First-principles data

crystal	symmetry	case	experiment	method	computed band gap [eV]
TiTaN₂	#59	-	-	r2SCAN+rVV10	0.00
γ2′-CdAu	-	-	-	DFT-HSE06	0.00
K₂InBiIBr₅	#1	-	-	DFT-HSE06	2.39
NaAlS₂	#5	in the NaAlSe₂ lattice	-	DFT (LDA)	2.94
Ca₃Fe₂O₅	#71	-	-	DFT-PBEsol	0.00
Ti₄CrC₄	#87	-	-	DFT-HSE06	0.00
HgCd₂S₂Se	#160	in the HgMg₂S₂Se lattice	-	DFT-r2SCAN	0.59
Mg₂Ag₆B	#225	-	-	DFT-r2SCAN	0.00
Zn₂GeO₄	#55	-	Zn2GeO4 (R-3): band gap = 4.9 eV (300 K)	DFT-HSE06	3.49
Sn₂TiSe₄Te₂	#12	4.5 GPa	-	HISS	0.00
HfTiAg₂	#99	-	-	HSE12s	0.00
InGaAl₂N₄	#38	under biaxial strain of -1.5% in the (001) plane	-	DFT-HSE06	2.92